Simulation summary

We ran PBEsol on SrPtSi2 [R-3m] and found that its phonon-limited resistivity at 300 K is 22 μΩ cm.
We ran r²SCAN on HfAl7 [Fm-3m] and found that its phonon-limited resistivity at 300 K is 15 μΩ cm.
We ran PBEsol on Ta₂ZrMoP₄ (tantalum zirconium molybdenum phosphide) [Pmm2, orthorhombic] (using the Ta₂NbMoP₄ cell parameters) (remark: doubtful) and found that its phonon-limited resistivity at 300 K is 35 μΩ cm.
When intermetallic Y₂PtAl₃ [R3̄m, rhombohedral] is calculated with PBEsol, the phonon-limited resistivity at 300 K is 24 μΩ cm.
When intermetallic WNb₂Al [P4/mmm, tetragonal] is calculated with PBEsol, the phonon-limited resistivity at 300 K is 35 μΩ cm.
We ran PBEsol on TiAlB₄ (titanium aluminum boride) [P6/mmm, hexagonal] (2:2 superlattice) and found that its phonon-limited resistivity at 300 K is 12 μΩ cm.
When BaLaHf₂O₅ (barium lanthanum hafnium oxide) [P4/mmm, tetragonal] is calculated with r²SCAN, the phonon-limited resistivity at 300 K is 85 μΩ cm.
When YTaB₄ (yttrium tantalum boride) [P6/mmm, hexagonal] is calculated with PBEsol, the phonon-limited resistivity at 300 K is 8 μΩ cm.